Simulation summary

crystal, space group, functional, computed Eg (direct) [eV]
C5H10N2O2, "C2/c, No. 15", r²SCANh, 6.660
PO2, "P2_1/c, No. 14", DD-r²SCANH, 7.979
InAl5As3P3, "P3m1, No. 156", PBEsol+SOC, 1.066
ordered Ge0.5Si0.5O2, "Cmmm, No. 65", HSE06, 5.291